Formula & Symmetry & System & Functional & Remark & Surface energy per unit area [J m⁻²] \\
\hline
TiRh$_{4}$Al$_{5}$ intermetallic & No. 123 & (110) surface plane, 4.2 Å thick film & HSE06 hybrid DFT & doubtful: it includes the strain energy of another functional's geometry & 2.09 \\
NbVO$_{5}$ (niobium vanadium oxide) & No. 129 & (100) surface plane, 13.5 Å thick film & HSE06 hybrid DFT & - & 0.60 \\
AgSnCrSe3 & Cmcm & (010) surface, 7.2 Å film & DFT (PBEsol) & - & 0.28 \\
Y$_{2}$InP (yttrium indium phosphide) & No. 166 & (11-20) surface plane, 5.8 Å thick film & HISS & doubtful: it includes the strain energy of another functional's geometry & 1.25 \\
Hg$_{3}$ZnTe$_{4}$ (mercury zinc telluride) & No. 160 & (11-20) surface plane, 4.5 Å thick film & DFT (PBEsol) & - & 0.16 \\
La3NPBi & P21/m & (010) surface, 4.3 Å film & optPBE-vdW & doubtful: it includes the strain energy of another functional's geometry & 0.80 \\
TiVC$_{2}$ (titanium vanadium carbide) & No. 194 & (11-20) surface plane, 4.5 Å thick film & HSEsol & doubtful: it includes the strain energy of another functional's geometry & 3.61 \\
RuB (ruthenium monoboride) & No. 71 & (010) surface plane, 4.9 Å thick film & r2SCAN+SOC & - & 3.23 \\
BaMg$_{2}$Au intermetallic & No. 160 & (11-20) surface plane, 9.6 Å thick film & HISS & doubtful: it includes the strain energy of another functional's geometry & 0.61 \\
YPdAl intermetallic & No. 62 & (001) surface plane, 15.3 Å thick film & DFT (PBEsol) & - & 1.59 \\
Cu$_{2}$Ge (copper germanide) & No. 129 & (001) surface plane, 11.9 Å thick film & DFT-LDA & doubtful: it includes the strain energy of another functional's geometry & 1.12 \\
Li$_{2}$BaGeO$_{4}$ & No. 121 & (100) surface plane, 5.4 Å thick film & BEEF-vdW & doubtful: it includes the strain energy of another functional's geometry & 0.72 \\
Y2IrNi & Amm2 & (010) surface, 5.8 Å film & PET-OMat-S (machine-learned potential) & - & 1.32 \\
Fe$_{2}$Co intermetallic & No. 164 & (10-10) surface plane, 10.3 Å thick film & HSE06 hybrid DFT & doubtful: it includes the strain energy of another functional's geometry & 2.64 \\
MgMnF$_{4}$ (magnesium manganese fluoride) & No. 15 & (010) surface plane, 10.8 Å thick film & DFT (PBEsol) & - & 0.35 \\
BaTeS$_{3}$ & No. 62 & (001) surface plane, 16.5 Å thick film & PET-MAD-S 1.6 (machine-learned potential) & - & 0.31 \\
SrCaF2 & R-3m & (11-20) surface, 12.3 Å film & SOGGA & doubtful: it includes the strain energy of another functional's geometry & 0.49 \\
Mn$_{2}$ZnGa intermetallic & No. 225 & (110) surface plane, 6.2 Å thick film & DFT (PBEsol) & doubtful: this method may have relaxed the cell to another structure than the given one & 1.71 \\
SrCu$_{2}$SiS$_{4}$ & No. 121 & (100) surface plane, 9.2 Å thick film & HSE06 hybrid DFT & - & 0.36 \\
FePt$_{4}$Ni$_{4}$ intermetallic & No. 139 & (100) surface plane, 7.8 Å thick film & EAM (force field) & - & 2.53 \\
CaHe2ZrF6 & Fm-3m & (110) surface, 9.0 Å film & DFT (PBEsol) & - & 0.55 \\
Sc$_{2}$NiGa intermetallic & No. 123 & (110) surface plane, 9.1 Å thick film & r2SCAN meta-GGA & - & 1.39 \\
Hf2NbMoC4 & R3m & (11-20) surface, 4.8 Å film & r2SCAN+D3(BJ)+SOC & doubtful: it includes the strain energy of another functional's geometry & 3.75 \\
CoPdNi$_{2}$ intermetallic & No. 119 & (100) surface plane, 8.9 Å thick film & HISS & doubtful: it includes the strain energy of another functional's geometry & 1.02 \\